Computed values

DFT (r2SCAN) gives Bi₆PbO₁₂ (space group R-3, #148) (remark: the magnetic order is undecided) a site magnetic moment (max.) of 0.15 μ_B, a volume magnetization μ_0M of 0.08 T, a magnitude of the spin polarisation of the Fermi-level density of states of 66 % and an energy of the lowest non-ferromagnetic order relative to the ferromagnetic state of 2 meV per magnetic atom.

r²SCAN's bands fitted to HSE06's (with spin-orbit coupling) gives Cd₅OS₄ (space group I-4m2, #119) an E_g of the adopted band structure in HSE06 with spin-orbit interaction of 1.79 eV.

anisotropic Eliashberg theory in r²SCAN gives Cu₃Pm (space group P6₃/mmc, #194) a T_c (anisotropic Eliashberg, r2SCAN) of 1.8 K.

r²SCAN with independent particles and HSE06's gap, where absorption reaches 1 per μm predicts that Cd₂GeSiP₄ (space group I-4, #82) (gap: HSE06, wavelength: 589, thickness: 500) has a photon energy at which the absorption coefficient reaches 1 μm⁻¹ of 2.36 eV.